Calculated properties

Formula, Space group, System, Method, Remark, Result
Ba2MnO3, C2/c, -, HISS, not the ground state, calculated width of the largest electronic gap close to EF 3.429 eV; calculated E_LUMO − E_HOMO 3.429 eV; maximum site-projected spin moment 4.178 μB
Cd5Zn2S7, Cm, "neutral Zn vacancy (site 2 of 2), 28-atom cell", PBE0, "doubtful: the moment doesn't fit the electron count, so bands are partly filled on this k-mesh", calculated width of the largest electronic gap close to EF 1.644 eV; calculated E_LUMO − E_HOMO 0.000 eV; total spin moment per cell 1.5 μB; maximum site-projected spin moment 0.367 μB